DFT results

With DFT-PBEsol, we obtain for Al3In2Sc2N7 (Cm) (-2.25% biaxial strain in the (001) plane, other dimensions held) (remark: doubtful) a hole conductivity effective mass (directional harmonic mean) of 0.616 m0.

Calculations on MgTe (Fm-3m) with DFT-PBEsol yield a hole conductivity effective mass (directional harmonic mean) of 0.436 m0, a shear modulus (VRH average) of 33.16 GPa, a VRH Young's modulus of 81.58 GPa, a Poisson's ratio from the Hill-averaged bulk and shear moduli of 0.230, a polycrystalline longitudinal sound velocity of 4.395 km/s and a transverse sound velocity vt of the polycrystalline aggregate of 2.602 km/s.

Calculations on InSr2PO6 (P4/mmm) with DFT-r2SCAN (remark: doubtful) yield a hole conductivity effective mass (directional harmonic mean) of 0.597 m0.

Calculations on BiZrBaNaO6 (P4/nmm) with DFT-PBE (remark: doubtful) yield a hole conductivity effective mass (directional harmonic mean) of 1.478 m0.

With DFT-PBE, we obtain for alpha-CsPbI3 (Pm-3m) a hole conductivity effective mass (directional harmonic mean) of 0.150 m0.

Calculations on TiS2 (Pca21) with DFT (LDA) (remark: doubtful: the gap is so narrow that the bands may be inverted) yield a hole conductivity effective mass (directional harmonic mean) of 0.474 m0.

With DFT-PBE, we obtain for W2TeO9 (Cmmm) (remark: doubtful) a hole conductivity effective mass (directional harmonic mean) of 1.531 m0.

Calculations on Al2BN3 (P3m1) (at 2 GPa) with mBJ yield a hole conductivity effective mass (directional harmonic mean) of 0.879 m0.

With DFT-r2SCAN, we obtain for Al4P3As (R3m) (+4.5% shear strain between [0001] and [11-20]) a hole conductivity effective mass (directional harmonic mean) of 0.357 m0.

With DFT (LDA), we obtain for AlSc3B2N6 (Cm) (on the lattice of Ga3AlB2N6) (remark: doubtful) a hole conductivity effective mass (directional harmonic mean) of 2.173 m0.

With GLLB-SC, we obtain for TiSiO4 (I41md) (-1.5% biaxial strain in the (100) plane) a hole conductivity effective mass (directional harmonic mean) of 1.799 m0.

Calculations on a sheet of In3AlGa2Se6 (+1.2% biaxial strain in its plane) with GLLB-SC yield a hole conductivity effective mass (directional harmonic mean) of 2.941 m0.

With DFT-PBEsol, we obtain for GeSiN2O (P21) (+1.5% biaxial strain in the (100) plane) (remark: doubtful) a hole conductivity effective mass (directional harmonic mean) of 6.293 m0.

With GLLB-SC, we obtain for Ga5InN6 (Cm) (+2% uniaxial strain along [100]) a hole conductivity effective mass (directional harmonic mean) of 0.470 m0.

With DFT-PBE, we obtain for LuYLa2O6 (P3m1) (-3% biaxial strain in the (0001) plane, other dimensions held) (remark: doubtful) a hole conductivity effective mass (directional harmonic mean) of 1.633 m0.

Calculations on SnSi4C5 (P3m1) with DFT-PBE yield a hole conductivity effective mass (directional harmonic mean) of 0.601 m0.

Calculations on AlLuO3 (R32) with DFT-r2SCAN yield a hole conductivity effective mass (directional harmonic mean) of 1.654 m0.

Calculations on Hf2BiKO6 (Pmm2) with DFT-PBE (remark: doubtful) yield a hole conductivity effective mass (directional harmonic mean) of 1.659 m0.

Calculations on GaAlN2 (P3m1) (+1% biaxial strain in the (0001) plane, other dimensions held) with DFT-r2SCAN yield a hole conductivity effective mass (directional harmonic mean) of 1.550 m0.

Calculations on Bi2IBr (Cm) with PBE+D3 yield a hole conductivity effective mass (directional harmonic mean) of 0.516 m0.

With RPBE, we obtain for BaSrTiSnO6 (F-43m) (remark: doubtful) a hole conductivity effective mass (directional harmonic mean) of 1.119 m0.

With TPSS, we obtain for Hf2ZrSnO8 (Amm2) (remark: doubtful) a hole conductivity effective mass (directional harmonic mean) of 1.520 m0.

With DFT-PBEsol, we obtain for Cd2ScAl3O8 (R-3m) a hole conductivity effective mass (directional harmonic mean) of 1.169 m0.

With DFT-r2SCAN, we obtain for scheelite-type KO4I (remark: doubtful) a hole conductivity effective mass (directional harmonic mean) of 6.957 m0.